Simulation summary

Compound & Symmetry & Functional & Result \\
\hline
AuGa$_2$IrLa & P4/nmm, tetragonal & r2SCAN & minimum iridium–gallium bond distance d$_{min}$ 2.46 Å; minimum gold–gallium bond distance d$_{min}$ 2.63 Å; minimum lanthanum–iridium bond distance d$_{min}$ 3.29 Å \\
AlIn$_4$Zr$_5$ & P4/mmm, tetragonal & r2SCAN & average Bader volume per Zr atom 18.3 Å³; average Bader volume per In atom 25.4 Å³; average Bader volume per Al atom 21.1 Å³ \\
C$_8$H$_{10}$N$_2$ & P2$_1$/c, monoclinic & r2SCAN + spin-orbit coupling & valence-band spin splitting 0.00 meV; linear-in-k valence-band spin-splitting parameter 0.00 eV Å; spin-orbit-induced spin splitting in the conduction band 0.00 meV; conduction band spin splitting parameter α$_c$ 0.00 eV Å \\
AsGePt$_6$Sr$_2$ & C2/m, monoclinic & r2SCAN & arsenic 4s occupation number per atom 1.6; occupied As 4s band centre relative to E$_F$ -12.61 eV; arsenic 4p occupation number per atom 3.7; occupied As 4p band centre relative to E$_F$ -4.93 eV \\
Hf$_2$PtV$_3$ & R-3m, rhombohedral & r2SCAN & free-carrier plasma frequency 3.14 eV; Fermi velocity v$_F$ (rms) 2.71 ×10⁵ m/s; resistivity–mean free path product (ρλ) 14.6 ×10⁻¹⁶ Ω m²; smallest principal plasma frequency 2.50 eV; maximum plasma frequency 3.42 eV; ρ$_{0λ}$ along the best axis 12.7 ×10⁻¹⁶ Ω m² \\
Br$_2$Cl$_6$K & C2/c, monoclinic & r2SCAN+rVV10 & heat of formation -0.58 eV per atom \\
AlKRb2H6 & No. 225 & r2SCAN & hull distance 0.0 meV/atom; cohesion energy 2.32 eV per atom; calculated density 2.52 g/cm³ \\
Ir$_2$NiTa & P4/mmm, tetragonal & r2SCAN & Fermi-level density of states g(E$_F$) in the presence of SOC 0.36 per eV per atom; binding energy per atom relative to free atoms (SOC included) 6.80 eV per atom \\
AgCsLuTe$_3$ & Cmcm, orthorhombic & r2SCAN+rVV10 & average Bader volume per Cs atom 38.1 Å³; average Bader volume per Ag atom 22.4 Å³; average Bader volume per Lu atom 15.6 Å³; average Bader volume per Te atom 43.1 Å³ \\
Ca10AlTi8TaSi10O50 & P-1 & r2SCAN shifted to the HSE06 gap & n(0) 1.91; high-frequency dielectric constant ε$_∞$ 3.66; real part of the complex refractive index at 589 nm 1.96; long-wavelength birefringence 0.139; birefringence at a wavelength of 589 nm 0.160; ν$_d$ 29 \\
AlGaSb$_2$ & P-4m2, tetragonal & r2SCAN+rVV10 & antimony electric field gradient (EFG) asymmetry parameter 0.95; Sb quadrupolar coupling constant C$_Q$ (absolute value) 86.1 MHz; position of the highest-frequency peak in the antimony NQR spectrum 22.9 MHz \\
BiOF & P21/c & r2SCAN + spin-orbit coupling & valence-band spin splitting 0.00 meV; linear-in-k valence-band spin-splitting parameter 0.00 eV Å; spin-orbit-induced spin splitting in the conduction band 0.00 meV; conduction band spin splitting parameter α$_c$ 0.00 eV Å \\